Calculated properties

When an O atom (in C6H21HfN3O4Ta; bonded to H and Ta; donating an H bond to O; one of 3 alike) of the adsorbed product of the step Ta-O-H* + Hf(NMe2)4 → Ta-O-Hf(NMe2)3* + HNMe2 (earlier: TaCl5 binds at O-H and loses Cl as HCl, then H2O replaces the grafted group's Cl with OH, releasing HCl (four times)) on α-cristobalite SiO2(101) with 4.9 single silanols per nm² (coverage 0.61 per nm²) is calculated with HSE06 ΔSCF on r²SCAN+rVV10 geometries (remark: its lab check passed, but had no case like this; the product may have lower forms), the O 1s binding energy (referenced to the vacuum level of the adsorbate-free surface, calibrated to one measured line) is 536.78 eV and the O 1s CLS relative to the substrate component is -1.17 eV.

When an O atom (in Cl4MoO; bonded to Mo) of reacted MoOCl4 (split into Cl3MoO (on O) and Cl (on Hf)) on amorphous HfO₂ surface at a coverage of 6.7 OH per nm² (coverage 0.84 per nm²) is calculated with PBEsol ΔSCF on r²SCAN+rVV10 geometries (remark: its lab check passed, but had no case like this; one small patch, and a learned potential made the glass; other products may be lower; less sure, as electrons probably drifted into a level that the hole pulls down), the O 1s binding energy (referenced to the vacuum level of the adsorbate-free surface, calibrated to one measured line) is 536.12 eV and the O 1s CLS relative to the substrate component is 1.61 eV.

We ran r²SCAN ΔSCF on r²SCAN+rVV10 geometries on a surface O atom (bonded to 3 Al, and to Al of the adsorbate; level with the adsorbate-free surface's top heavy atom; one of 3 alike) beside reacted AlMe3 (split into CH3Al (on O) and 2 × CH3 (on Al)) on clean α-Al₂O₃(0001) surface (coverage 0.73 per nm²) (remark: its lab check passed, but had no case like this; other products may be lower) and found that its O 1s binding energy (referenced to the vacuum level of the adsorbate-free surface, calibrated to one measured line) is 536.10 eV, its O 1s CLS relative to the substrate component is 0.76 eV, its O 1s initial-state shift vs. the substrate line is 0.65 eV and its relaxation contribution to the O 1s chemical shift with respect to the substrate peak is 0.11 eV.